Formula, Symmetry, Theory, Result
CsMnCl₃, R3̄m, r2SCAN+U, theoretical band gap 4.54 eV
YMnAsO, P4/nmm, r2SCAN+rVV10, formation energy -2.18 eV/atom
La₂CuNiO₅, P4/mmm, r2SCAN meta-GGA, strain at the best match to Fe(001) that keeps its symmetry 3.2 %; smallest cell that fits Fe(001) within 2% 148 Å²; strain at the best simple match to Fe(001) that keeps its symmetry 3.2 %; strain at the best simple match to Fe(001) 3.2 %
Co₅Si₂, P3̄m1, r2SCAN meta-GGA, volume 11.1 Å³/atom